Computed values

Within HSE06, the sulfur–aluminum complex (SO–AlHf) in monoclinic hafnium(IV) oxide (charge 0, spin 1/2, on the O site with 3 Hf at a mean 2.08 Å, about C1 symmetry, nucleus: Hf with 7 O at 2.04 to 2.27 Å, 3.53 Å from the atom with the most spin) (remark: this charge is never the stable one) is found to have a N↑ − N↓ in the atom's Voronoi cell of -0.003 electrons and an atomic d spin population ρ_d (PAW sphere) of -0.003 electrons.
The fluorine–chlorine complex (F_{i}–Cl_{C}) in 4H-carborundum (4H polytype, charge +1, spin 1/2, on the hexagonal site of C, about C1 symmetry, nucleus: Si with 4 C at 1.88 to 1.90 Å and 1 Si at 2.63 Å, 2.63 Å from the atom with the most spin) was studied in DD-PBE0 on HSE06 geometries, where its N↑ − N↓ in the atom's Voronoi cell equals 0.052 electrons.